Calculated properties

When t-PbTiO₃(001) (space group P4mm) between Ir-terminated IrAl(001) electrodes in short circuit (16 cation planes thick, ending in TiO2 below and PbO above, CsCl-type IrAl strained to fit the film, abrupt single-domain model, polarized toward the top interface, planes counted from the interface that the polarization points away from) is calculated with r2SCAN+rVV10 (remark: not checked against measurements; the electrode is strained by up to 8.3%), the g(E_F) for cation layer 13 is 0.00098 per eV per cation, the g(E_F) for cation layer 14 is 0.0020 per eV per cation, the g(E_F) for cation layer 15 is 0.026 per eV per cation and the g(E_F) for cation layer 16 is 0.095 per eV per cation.